Compound; System; Theory; Remark; E_seg(9→2), negative = favourable [eV]; ΔE(9→3) between dimer rows, negative when favorable [eV]; Energy of the atom in the fourth layer between the dimer rows relative to the ninth layer [eV]; Energy change on moving the atom from the ninth to the fourth layer, beneath a dimer row [eV]; ΔE_seg (L9 → L6), <0 favourable [eV]; E_seg (layer 9 → layer 1), with that site's Cl released as ½ Cl2(g), negative if favorable [eV]
Cl-covered Ge(001)-2×1; neutral Se atom on Ge's site, 1.28 nm² cell; r2SCAN+rVV10; this method missed its lab check; -0.43; -0.14; -0.15; -0.01; -0.01; 0.14